compound; symmetry; system; theory; remark; result
a-SiO2 with an OH site density of 4.1 sites/nm²; -; reaction O-H* + Ge2H6 → O-GeH3* + GeH4, 1.45 nm² slab cell, gas phase at 10 Pa; transition-state theory on rev-vdW-DF2//r²SCAN+rVV10; "this method missed its lab check on sticking probabilities; one patch of a glass that a learned potential made; the slab has a lower form; with estimated vibrations"; log10 of the forward rate constant from the adsorbed state (s⁻¹) at 250 °C -7.1
Si; Fd-3m; ordered substitutional alloy with Ge occupying 1/8 of the Si sites, charge-neutral Si7Ge cell with P-43m symmetry, under [111] uniaxial tensile stress, remaining stresses zero; r2SCAN meta-GGA; -; "volume strain ε_V in tension at ε = 1% 0.7 %; volume strain ε_V in tension at ε = 2.5% 1.7 %; volume strain ε_V in tension at ε = 5% 3.5 %; volume strain ε_V in tension at ε = 7.5% 5.4 %; volume strain ε_V in tension at ε = 10% 7.4 %; volume strain ε_V in tension at ε = 12.5% 9.5 %"
W substituting for Si at the (211) twin boundary in C11b WSi2; -; Si-site substitution 2.0 Å off the boundary plane, one antisite per 0.85 nm² of boundary; r2SCAN meta-GGA; not checked against measurements; segregation energy relative to a substitutional site in bulk WSi2 (negative = favorable segregation) -1.60 eV
4-atom iridium cluster supported on monolayer PtSe2 in the 1T phase; -; unreacted adsorbed state; HSE06+D3(BJ)//r²SCAN+rVV10; "the same calculation in r2SCAN+rVV10 missed its lab check; a much lower form may have been missed; rests on an intact structure that is metastable against reacting with the surface; the program warned about an electronic state"; energy of the heaped or upright form less the flat-lying form -0.86 eV
B4 ZnO; -; zinc–oxygen divacancy, lowest formation energy configuration for each q; HSEsol; not checked against measurements; "P_min (q = 0), lowest principal value of the elastic dipole tensor P_ij (P > 0 for expansion) 7.0 eV; second-largest principal component of the elastic dipole tensor for charge state 0 (positive if the defect expands the lattice) 8.2 eV; elastic dipole tensor, max. principal value (q = 0, > 0 for expansion) 8.5 eV"
adsorbed Al(CH3)ClI on Al-terminated Al3Ta(110); -; -; rev-vdW-DF2; this method missed its lab check; "adsorption energy E_ads (negative = bound) -2.10 eV; formation energy E_f with respect to solid aluminum and gaseous CH4, HCl, HI and H2 -3.51 eV"
SiH(CH3)2* on W(110); -; -; r²SCAN+rVV10//rev-vdW-DF2; the same calculation in rev-vdW-DF2 missed its lab check; E_f [CH4(g)/SiH4(g)/H2(g) reference] -1.63 eV
reaction Al(N(CH3)2)Cl2* → Al(N(CH3)2)Cl* + Cl* on Al-terminated θ-CuAl2(001); -; -; optB88-vdW//rev-vdW-DF2; the same calculation in rev-vdW-DF2 missed its lab check; "E_TS − E_IS, with the adsorbed reactant as initial state 0.29 eV; TS energy vs. gas-phase reactant -2.08 eV"
the reaction C6H6* → cyclo[CCHCHCHCHCH]* + H* on Co(0001); -; -; optB88-vdW//rev-vdW-DF2; not checked against measurements; ΔE of reaction with adsorbates at infinite separation 0.61 eV
pristine Ir(111); -; C atom (bonded to H, O and 2 C) of intact adsorbed AlMe2(OiPr), coverage = 0.98/nm2; r²SCAN ΔSCF on r²SCAN+rVV10 geometries; "its lab check passed, but had no case like this; partly dissociated, with a bond stretched by over 18%"; C 1s core-level binding energy relative to E_F (calibrated against one experimental peak) 285.62 eV
[NbO(C2O4)(OH)2(H2O)]⁻ in aqueous solution; -; "distorted octahedral, singlet, ligand bound by 2 carboxyl O; ligand, in any protonation state: oxalate"; ωB97M-V/SMD//B3LYP-D4 with no outer waters; -; "E_HOMO -10.047 eV; lowest unoccupied molecular orbital (LUMO) energy (state may be diffuse) 0.763 eV; continuum solvation energy -322.2 kJ/mol; dipole moment about the center of mass 13.06 D"
alpha-Ge; -; oxygen at an interstitial site, lowest formation energy configuration for each q; DD-r²SCAN; -; "relaxation volume of the defect with charge 0 13.7 Å3; biaxial strain coefficient of the defect formation energy ((001) plane, tensile positive), lowest value over all orientations, charge state 0 -84 meV/%; max. slope of formation energy vs. (001) biaxial tensile strain across orientational variants of the defect, charge 0 -79 meV/%; dE_f/dε for uniaxial stress ∥ [110] (ε > 0 in tension, q = 0, min. over orientations) -80 meV/%; strain derivative of the defect formation energy for uniaxial stress along [110] (tensile strain positive), charge state 0, maximum over defect orientations 0 meV/%"
fcc Rh(110) with a thin Rh2O3 capping layer generated by melt-quench; -; layer areal density 45 atoms/nm², average of 2 samples, 123 Å² in-plane cell; r2SCAN meta-GGA; a learned potential made the layer; "average Rh–O bond length between deposited atoms and the substrate 2.05 Å; average length of the Rh–Rh bonds joining the added atoms to the substrate 3.00 Å"
Si2ON2; Cmc21; zirconium at the silicon position; DD-RSH-CAM; -; "Zr–O nearest-neighbour bond length for charge -2 1.92 Å; zirconium displacement from the lattice site in the -2 charge state 0.55 Å; Zr–O nearest-neighbour bond length for charge -3 2.02 Å; zirconium displacement from the lattice site in the -3 charge state 0.49 Å"
isolated Ru adatom on Mo(110) whose top layer contains Ag at a fraction of 1/4; -; -; transition-state theory on r²SCAN+rVV10; "not checked against measurements; the adatom is metastable, as it's lower once it enters or rearranges the surface; the added element's arrangement is assumed; the prefactor is assumed, and may be tenfold off"; "adatom-surface atom exchange rate per path at 25 °C 6.8e-12 s⁻¹; adatom-surface atom exchange rate per path at 100 °C 4e-07 s⁻¹; adatom-surface atom exchange rate per path at 250 °C 0.11 s⁻¹; adatom-surface atom exchange rate per path at 400 °C 110 s⁻¹"
elementary step Zn(C2H5)* → Zn* + C2H5* on the (111) surface of nickel; -; -; harmonic transition-state theory on r²SCAN+rVV10//rev-vdW-DF2; the same calculation in rev-vdW-DF2 missed its lab check on barriers; "log10(k_1/s⁻¹), forward step, T = 200 °C 5.1; log10(k_1/s⁻¹), forward step, T = 300 °C 6.3; log10(k_1/s⁻¹), forward step, T = 400 °C 7.2; log10 of the backward rate constant in site⁻¹ s⁻¹ at 300 °C and unit coverages 6.9"
180° domain wall on the (100) plane of Pca2_1 Hf0.5Zr0.5O2; -; with the tetragonal pattern reversed and the polar layers in register, cations ordered in planes that alternate along b; r²SCAN+rVV10; not checked against measurements; "calculated bandgap energy (of a single domain, on the supercell's k-mesh) 4.6 eV; calculated bandgap energy (with the walls, on the supercell's k-mesh) 4.4 eV; valence-band offset relative to a single domain 0.14 eV; conduction band edge relative to a single domain's -0.04 eV"
amorphous InGaZnO4; -; "Zn atom (neighbours O at 1.90, 1.96 and 1.99 Å; H at 1.63 Å; nearest metal Ga at 2.95 Å; 1.63 Å from the defect) at an O vacancy holding one H (charge +1; as H on metal; the missing O was bonded to 3 In and 1 Zn; nearest metals Zn at 1.8 Å, In at 2.2 Å, In at 2.3 Å, In at 2.5 Å and Zn at 3.0 Å)"; HSE06 on r²SCAN geometries; "such values missed their lab check; a learned potential made the glass"; "electric quadrupole interaction constant C_Q(⁶⁷Zn) -14.8 MHz; quadrupolar asymmetry 0.56"
wurtzite GaN; P63mc; Sb on N's site, net spin 2 μB at charge +2 and 1 μB at charge +1; DD-r²SCAN; "the spin is unsure; such barriers missed their lab check, and real ones can be far lower"; nonradiative hole capture barrier in the Marcus approximation, charge state +1 before capture 0.03 eV
gallium aluminum nitride GaAl7N8; Cm; bismuth at the gallium position, atomically ordered alloy; HSE06 hybrid DFT; -; emission FWHM at 300 K for hole capture in charge state 0 0.56 eV
hydroxylated monoclinic HfO2 (-111) facet with 2.3 terminal OH and 2.3 μ-OH groups per nm²; -; "Mo atom (in C5MoO5; bonded to 5 C, and to O of the surface) of the adsorbed product of the step Mo(CO)6 → Mo(CO)5* + CO, coverage = 0.76/nm2"; PBEsol ΔSCF on r²SCAN+rVV10 geometries; "its lab check passed, but had no case like this; its calibration, in a metal, may not carry over; the product may have lower forms; less sure for a transition metal in a compound"; Mo 3d5/2 XPS binding energy referred to the vacuum level of the surface before adsorption and calibrated to a single measured peak 233.46 eV
gaseous Si(NMe2)⁻; -; triplet, anion of: (dimethylamido)silicon; PBE0-D3(BJ)//ωB97X-D3(BJ); "the singlet is spin-contaminated, so the true gap may differ much; a ground state's spin is unsure"; ΔE_elec(singlet − triplet) 0.10 eV
dissociative electron attachment to gas-phase CF2Br yielding CFBr⁻ + F; -; -; B2GP-PLYP-D3(BJ)//ωB97X-D3(BJ); not checked against measurements; E_th (thermochemical, 0 K) 2.70 eV
OH⁻ attack on a Si(OSiH3)2F-OSiH3 cluster representing SiO2 with Si–O bond rupture in aqueous medium; -; 3 added explicit waters, c(etchant) = 1 mol/L, along the associative path; ωB97M-V/SMD//B3LYP-D4; this method missed its lab check; "activation free energy at 25 °C (largest rise from the reactants or any earlier minimum) 50.3 kJ/mol; per-bond log10 TST rate (rate in s⁻¹) for 1 M etchant at T = 25 °C 4.0"